* SnZnSi2O6 (C2/c), (001) surface, 10.2 Å film: r2SCAN surface formation energy 0.64 J/m²
* Sc4InAl3N8 (P2/m): r2SCAN0 calculated band gap 2.96 eV
* AuCuFe2Bi2, slab cut parallel to the (001) plane, about 8 Å thick, with P for the outermost Bi: PBE net spin moment 1.13 μ_B/atom
* α-quartz GeO2 (P3_221), (0001)-oriented surface, 7.6 Å film: SCAN electron affinity χ 5.32 eV
* AlNbO4 (Pbcn), (010) surface, 11.3 Å film: revPBE (remark: doubtful: it includes the strain energy of another functional's geometry) surface formation energy 0.94 J/m²
* TaSnSe4 (P2/m), 2D sheet, 1 layer: optB88-vdW formation enthalpy -0.44 eV atom⁻¹
* Zn3Tl3AlGa2O12 (Cm): MACE-MPA-0+D3(BJ) (machine-learned potential) V/N 12.4 Å³ per atom
* ZrTaAlC (P-3m1), neutral vacant aluminum site, 32-atom cell: PBE mean radial displacement of the defect's first coordination shell (positive outward) -0.013 Å, largest atomic shift in the host crystal 0.089 Å
* HgZnSeS (R3m): PBE (remark: doubtful) polycrystalline shear modulus in the Voigt-Reuss-Hill approximation 16.81 GPa, Hill-averaged Young's modulus 45.42 GPa, stiffness matrix element C11 70.63 GPa, stiffness matrix element C12 39.37 GPa, stiffness matrix element C13 35.28 GPa, stiffness matrix element C33 100.1 GPa
* SnGeSe4 (C2/m), 2D sheet, 1 layer: PBE+D3(BJ) formation enthalpy -0.16 eV atom⁻¹
* Cd2HgS2Se (P3m1), neutral vacant cadmium site (next to 1 S and 3 Se), 24-atom cell: PBE (remark: doubtful: the moment doesn't fit the electron count, so bands are partly filled on this k-mesh) total spin magnetic moment of the cell 0.761 μ_B, maximum local spin moment 0.063 μ_B
* Sn2GeSeTe2 (P3m1): PET-OMAD-S (machine-learned potential) (remark: without LO-TO splitting) maximum zone-center phonon frequency (no LO-TO splitting) 152 1/cm